With r²SCAN+rVV10, we obtain for Im-3m K(111) on Fd-3m Bi2Ru2O7(111) a W$_{sep}$ of 1.88 J m⁻², a shortest film–substrate distance of 2.50 angstrom and a Φ(K) − Φ(Bi$_{2}$Ru$_{2}$O$_{7}$) of -2.44 eV. Calculations on ML WSe$_{2}$ contacted by In (101) with r²SCAN+rVV10 yield a work of separation without relaxation of 0.396 J m⁻², a vertical separation d$_{z}$ at the interface of 3.36 angstrom, a work function Φ of the contact of 3.92 eV and a ΔE$_{vac}$ on adding the sheet of 0.0659 eV. With r²SCAN, we obtain for Al$_{3}$Hf$_{8}$Y [P4/mmm] a calculated energy gap of 0.00 eV. Calculations on Zr5Si3 on BeTe(110) with r²SCAN yield an interface energy per unit area of 0.119 J m⁻². Calculations on CoZr$_{6}$Ge$_{2}$ [P$\bar{6}$2m] with r²SCAN yield a ρ of 7.08 g/cc, an E$_{hull}$ (compound itself excluded from the hull) of 47 meV/atom, a cohesive energy per atom of 5.74 eV/atom and an electronic DOS g(E$_{F}$) of 1.13 per eV per atom. Calculations on a film of L12 ScRh$_{3}$ (100) on cubic ZnS (100), coincidence cell 2 with r²SCAN+rVV10 yield a shortest film–substrate distance of 2.25 angstrom and an interface dipole Δ of -1.53 eV. With r²SCAN+rVV10, we obtain for a film of cubic CaTe (100) on cubic PbTe (100), coincidence cell 2 a W$_{sep}$ of 0.370 J m⁻², a shortest film–substrate distance of 3.33 angstrom and an interface dipole Δ of -0.216 eV. With HSE06 + spin-orbit coupling, we obtain for the In$_{0.25}$Ga$_{0.75}$As$_{0.3125}$P$_{0.6875}$/In$_{0.5}$Al$_{0.5}$P interface on a (001) GaAs substrate a conduction band offset ΔE$_{c}$ (positive if lower in In$_{0.25}$Ga$_{0.75}$As$_{0.3125}$P$_{0.6875}$) of 0.00840 eV, a valence band offset ΔE$_{v}$ (positive if lower in In$_{0.5}$Al$_{0.5}$P) of 0.483 eV, a calculated energy gap of In$_{0.25}$Ga$_{0.75}$As$_{0.3125}$P$_{0.6875}$ of 1.71 eV and a calculated energy gap of In$_{0.5}$Al$_{0.5}$P of 2.20 eV. With HSE06 + spin-orbit coupling, we obtain for the In$_{0.5625}$Ga$_{0.4375}$As/In$_{0.25}$Ga$_{0.75}$As interface on a (001) InP substrate a conduction band offset ΔE$_{c}$ (positive if lower in In$_{0.5625}$Ga$_{0.4375}$As) of 0.0863 eV, a valence band offset ΔE$_{v}$ (positive if lower in In$_{0.25}$Ga$_{0.75}$As) of -0.0786 eV, a calculated energy gap of In$_{0.5625}$Ga$_{0.4375}$As of 0.601 eV and a calculated energy gap of In$_{0.25}$Ga$_{0.75}$As of 0.609 eV. Calculations on orthorhombic TlF (001) deposited on hexagonal Ba$_{4}$Ta$_{2}$O$_{9}$ (0001) with r²SCAN+rVV10 with HSE06 band edges yield a valence band offset ΔE$_{v}$ (positive if lower in Ba$_{4}$Ta$_{2}$O$_{9}$) of 0.380 eV and a conduction band offset ΔE$_{c}$ (positive if lower in Ba$_{4}$Ta$_{2}$O$_{9}$) of -1.73 eV. With r²SCAN+rVV10 with HSE06 band edges, we obtain for a film of hexagonal Nb$_{2}$GaC (0001) on orthorhombic AlGaN$_{2}$ (100) [wurtzite (11-20)] (remark: this method failed a lab check: a barrier's change between two metals on one substrate) an electron Schottky barrier of 1.56 eV and a hole Schottky barrier of 2.83 eV. With DD-r²SCANH with spin-orbit coupling, we obtain for HfGa$_{5}$La$_{5}$SrO$_{18}$ [P3] a calculated energy gap of 6.69 eV. With r²SCAN+rVV10, we obtain for a film of hexagonal Ti$_{3}$Se$_{4}$ (10$\bar{1}$0) on cubic NaBr (110) (remark: this method failed a lab check: work of separation) a W$_{sep}$ of 0.531 J m⁻². Calculations on a film of cubic Ge (110) on orthorhombic Ca$_{2}$SnO$_{4}$ (101) with r²SCAN+rVV10 yield a W$_{sep}$ of 1.12 J m⁻², a shortest film–substrate distance of 1.83 angstrom and an interface dipole Δ of 1.76 eV. With r²SCAN, we obtain for Ta$_{3}$C [C2/m] (partner: MgO(001), face: (1 0 0)) a r²SCAN work of adhesion W$_{ad}$ with MgO(001) of 1.58 J m⁻². Calculations on the In$_{0.375}$Al$_{0.625}$P$_{0.9375}$Sb$_{0.0625}$/Ge interface on a (110) GaAs substrate with HSE06 + spin-orbit coupling (remark: this method failed a lab check: barrier for electrons) yield a conduction band offset ΔE$_{c}$ (positive if lower in In$_{0.375}$Al$_{0.625}$P$_{0.9375}$Sb$_{0.0625}$) of -0.0781 eV.